Computed values

Na2Sb2(C2O4)F6 [No. 15], free carriers (electrons) | HSE06 + SOC (remark: The electrons are so heavy that they may hop rather than move in bands, which the calculation assumes) | Seebeck coefficient at 600 K and a carrier concentration of 1e+18 cm⁻³ -769 μV/K | Seebeck coefficient at 600 K and a carrier concentration of 1e+19 cm⁻³ -571 μV/K | Seebeck coefficient at 600 K and a carrier concentration of 1e+20 cm⁻³ -372 μV/K | Seebeck coefficient at 600 K and a carrier concentration of 1e+21 cm⁻³ -172 μV/K
RbLuSe2 [R-3m], holes | HSE06 + SOC | Seebeck coefficient at 600 K and a carrier concentration of 1e+18 cm⁻³ 538 μV/K | Seebeck coefficient at 600 K and a carrier concentration of 1e+19 cm⁻³ 342 μV/K | Seebeck coefficient at 600 K and a carrier concentration of 1e+20 cm⁻³ 164 μV/K | Seebeck coefficient at 600 K and a carrier concentration of 1e+21 cm⁻³ 60 μV/K
RbPt2Se3 [No. 166], free carriers (electrons) | HSE06 + SOC | Seebeck coefficient at 600 K and a carrier concentration of 1e+18 cm⁻³ -570 μV/K | Seebeck coefficient at 600 K and a carrier concentration of 1e+19 cm⁻³ -373 μV/K | Seebeck coefficient at 600 K and a carrier concentration of 1e+20 cm⁻³ -187 μV/K | Seebeck coefficient at 600 K and a carrier concentration of 1e+21 cm⁻³ -54 μV/K
2H-molybdenum ditelluride [No. 194], free carriers (electrons) | r2SCAN + SOC (remark: The undoped crystal's own electrons and holes change the coefficient by 10 μV/K or more up to 10¹⁹ per cm³ at 900 K, and the second set's often at heavier doping and lower temperature too. Those values hang on the gap, and on giving electrons and holes the same relaxation time. r2SCAN usually makes a gap too narrow. HSE06 gives these bands a gap of 1.15 eV) | Seebeck coefficient at 600 K and a carrier concentration of 1e+18 cm⁻³ -692 μV/K | Seebeck coefficient at 600 K and a carrier concentration of 1e+19 cm⁻³ -497 μV/K | Seebeck coefficient at 600 K and a carrier concentration of 1e+20 cm⁻³ -303 μV/K | Seebeck coefficient at 600 K and a carrier concentration of 1e+21 cm⁻³ -131 μV/K